First-principles data

crystal; case; theory; remark; result
the reaction Ni(acac)2(g) + SiH2Cl2(g) → NiSi(s) + 3 C2H2(g) + 4 CO(g) + 4 H2(g) + 2 HCl(g); acac: acetylacetonate; RPBE//rev-vdW-DF2; this method missed its lab check, putting depositions too far uphill; "electronic reaction energy 12.12 eV; reaction free energy with each gas at 1 bar (200 °C) 3.07 eV; reaction free energy with each gas at 1 bar (300 °C) 1.48 eV; reaction free energy with each gas at 1 bar (400 °C) -0.11 eV"
amorphous HfO2 with 6.7×10¹⁴ F atoms/cm²; ligand transfer F* + NbCl5 → Cl* + NbFCl4, which hands Cl to a top Hf atom (originally bonded to 5 F and 1 O), 1.19 nm² cell; r2SCAN+rVV10; "one patch of a glass that a learned potential made; the surface is metastable, as it has a lower form"; "Cl-Hf distance at the transition state (a bond that the reaction forms) 2.55 Å; Nb-F distance at the transition state (a bond that the reaction forms) 2.06 Å; Nb-Cl distance at the transition state (a bond that the reaction breaks) 3.11 Å; F-Hf distance at the transition state (a bond that the reaction breaks, shorter of two) 2.22 Å; F-Hf distance at the transition state (a bond that the reaction breaks, longer of two) 2.31 Å; lower bound on the transition state's imaginary frequency 65 cm-1"
the gas-phase reaction ZnHBr → ZnBr + H; -; a collision-limit estimate on CCSD(T)//PBE0-D3(BJ); not checked against measurements; "log10 of an upper bound on the high-pressure rate constant in s⁻¹ (200 °C) -20.7; log10 of an upper bound on the high-pressure rate constant in s⁻¹ (300 °C) -14.2; log10 of an upper bound on the high-pressure rate constant in s⁻¹ (400 °C) -9.6"
hydroxylated α-cristobalite SiO2(101) (single silanols, 4.9 OH/nm²); band of the antisymmetric C-H stretch of CH3 bonded to Ga (4 modes per cell) at the reacting site after the step O-H* + GaMe3 → O-GaMe2* + CH4, 1.6 nm² cell; DFT (PBEsol); "such values missed their lab check in r2SCAN+rVV10; the product may have lower forms"; harmonic wavenumber (intensity-weighted mean) 3054 cm-1